Calculated properties

* Al$_{2}$O$_{3}$ layer on the (0001) surface of Al$_{0.25}$Ga$_{0.75}$N, N dangling bond (backed by three Ga) (charge 0; spin moment 1 μB; 1.2 Å into the Al0.25Ga0.75N from the interface at the N face (000-1) of Al0.25Ga0.75N; nearest its centre are N at 0.0 Å, Ga at 1.9 Å and Ga at 1.9 Å) in a stack: PBEsol on HSE06 geometries (remark: atoms' shifts narrowly missed their lab check; one small model of the interface; the glass has partly ordered) initial-state N 1s binding-energy shift caused by the defect (one atom 3.3 Å from the defect's centre) 0.00 eV, initial-state O 1s binding-energy shift caused by the defect (one atom 3.5 Å from the defect's centre) -0.10 eV, initial-state O 1s binding-energy shift caused by the defect (one atom 3.6 Å from the defect's centre) -0.10 eV, initial-state O 1s binding-energy shift caused by the defect (one atom 3.7 Å from the defect's centre) -0.10 eV